Calculated properties

formula & space group & method & result \\
\hline
antifluorite Rb2Te & Fm-3m & r²SCAN with spin-orbit coupling & valence-band-edge spin splitting calculated with r²SCAN 0.000 meV; Rashba parameter at the VBM (r2SCAN) 0.00 eV Å; conduction-band-edge spin splitting calculated with r²SCAN 0.000 meV; Rashba coupling strength αR at the bottom of the conduction band in r2SCAN 0.00 eV Å; valley splitting at the valence band maximum (r2SCAN) 0.000 meV \\
Y7Fe14Co8 intermetallic & Fm-3m, no. 225 & r2SCAN & largest site-resolved magnetic moment 2.92 μ_B; μ_0M_s 1.19 T; absolute value of the spin polarization at EF 47 %; ferromagnetic stabilization energy relative to the lowest competing magnetic order 204.6 meV per magnetic atom \\
elpasolite NaCs2SbCl6 & - & PBE & volume 33 Å^3/atom \\
MgB2C2 & Pnma, no. 62 & r2SCAN & total magnetic moment per atom 0.0 μ_B/atom \\
scandium indium sulfide (ScInS3) & C2/m, no. 12 & HSE06 & theoretical band-gap energy 2.1 eV \\
lithium tantalum nitride (LiTaN2) & R-3m, no. 166 & HSEsol & theoretical band-gap energy 2.1 eV \\
TcI2Cl2 & P2/c, no. 13 & r2SCAN & largest site-resolved magnetic moment 1.92 μ_B; μ_0M_s 0.00 T; ferromagnetic stabilization energy relative to the lowest competing magnetic order -29 meV per magnetic atom \\
SrCdGa intermetallic & P-6m2, no. 187 & r2SCAN & total magnetic moment per atom 0.0 μ_B/atom \\
ZnLu2P2S & R3m, no. 160 & r²SCAN+rVV10 & total magnetic moment per atom 0.0 μ_B/atom \\
cesium rhodium oxide (Cs4RhO4) & I4/m, no. 87 & r2SCAN & total magnetic moment per atom 0.0 μ_B/atom \\
lead zirconium fluoride (PbZrF6) & Fm-3m, no. 225 & PBE & volume 23 Å^3/atom \\
Ca4As2O & I4/mmm & r²SCAN+rVV10 & ΔHf -1.7 eV per atom \\
β-KTe & P6_3/mmc, no. 194 & HSE06 & theoretical band-gap energy 1.4 eV \\
AlSrSiH & P3m1, no. 156 & r²SCANh & theoretical smallest valence-to-conduction band separation at the same k-point 1.89 eV; crystallographic density Dx 3.13 g/cm³; decomposition energy ΔEd (compound minus competing phases) -55 meV atom⁻¹ \\
chromium niobium selenide (CrNb2Se4) & C2/m, no. 12 & PBE & theoretical band-gap energy 0.0 eV \\
Hg2TeI & Cmcm, no. 63 & r²SCAN+D3 & total magnetic moment per atom 0.0 μ_B/atom \\